Computed values

When the reaction O-H* + Hf(OiPr)4 → O-Hf(OiPr)3* + iPrOH (Hf(OiPr)4 = tetraisopropoxohafnium) on β-phase Si3N4(0001) covered by 6.0 OH and 6.0 NH per nm² (1.50 nm² cell, gas at 10 Pa) is calculated with transition-state theory on optB88-vdW//r2SCAN+rVV10 (remark: r2SCAN+rVV10 missed its lab check on sticking probabilities; the slab has a lower form), the common logarithm of the net per-site reaction rate in s⁻¹ at 150 °C, competition from other reactions ignored is 4.1, the common logarithm of the net per-site reaction rate in s⁻¹ at 250 °C, competition from other reactions ignored is 4.1, the common logarithm of the net per-site reaction rate in s⁻¹ at 350 °C, competition from other reactions ignored is 4.0 and the common logarithm of the net per-site reaction rate in s⁻¹ at 450 °C, competition from other reactions ignored is 4.0. We ran r2SCAN+rVV10 on O-deficient, Y-doped monoclinic HfO2 (P21/c), 6.25% of cation sites holding Y and 1.56% of O sites empty for charge neutrality (stress-free, one quasi-random Hf30Y2O63 cell) (remark: not checked against measurements) and found that its mean electronic dielectric constant is 4.52. When the gas-phase dissociation RhCp(CO)(CNMe) → RhCp(CO) + CNMe (CNMe: methyl isocyanide) is calculated with B2GP-PLYP-D3(BJ)//ωB97X-D3(BJ) (remark: not checked against measurements; a ground state's spin is unsure), the bond dissociation energy D_0 is 2.58 eV. We ran GGA-PBEsol on the point defect P_As in AlAs (aluminum arsenide) (neutral) and found that its phosphorus–aluminum distance for the 4 closest aluminum neighbors is 2.40 Å and its P–Al bond-stretching stiffness for each of the 4 Al atoms closest to P is 5.6 eV/Å². We ran transition-state theory on r2SCAN+rVV10 on the etch step CF3I(g) → CF3 (on 1 O and 1 Zr) + I (on 2 Zr) (CF3I breaking its C-I bond) on bare (-111)-oriented monoclinic ZrO2 surface (1.33 nm² cell) (remark: not checked against measurements) and found that its log10 reaction rate (s⁻¹ per free site, from gas, 1 Torr, 25 °C) is -19.1, its log10 reaction rate (s⁻¹ per free site, from gas, 1 Torr, 250 °C) is -10.5, its log10 reaction rate (s⁻¹ per free site, from gas, 1 Torr, 600 °C) is -5.7, its base-10 logarithm of the first-order rate constant in s⁻¹ for reaction of the adsorbed reactant at 25 °C is -18.3, its base-10 logarithm of the first-order rate constant in s⁻¹ for reaction of the adsorbed reactant at 250 °C is -5.1 and its base-10 logarithm of the first-order rate constant in s⁻¹ for reaction of the adsorbed reactant at 600 °C is 2.0. We ran r2SCAN+rVV10 on rescaled rev-vdW-DF2 geometries on inward diffusion of H at the Si-terminated NiSi2(111) surface (the most weakly bound atom of an adsorbed layer of 9.8 H atoms/nm² (5 per cell), with the others left on the surface, from its most stable site on the surface to that up to 2.58 Å deep) (remark: not checked against measurements) and found that its ZPE-uncorrected overall barrier is 1.52 eV. When SiCl3OCH3 adsorbed on the Si-terminated NbSi2(10-12) surface is calculated with rev-vdW-DF2 (remark: this method missed its lab check), the adsorption energy E_ads (negative = bound) is -0.51 eV and the formation energy w.r.t. CH4(g), H2O(g), SiH4(g), HCl(g) and H2(g) is -2.71 eV. We ran r2SCAN+rVV10//rev-vdW-DF2 on CHCHC adsorbed on Al-terminated γ-TiAl(110) (remark: the same calculation in rev-vdW-DF2 missed its lab check; the slab's lower magnetic state isn't used) and found that its formation energy relative to CH4(g) and H2(g) is 3.63 eV.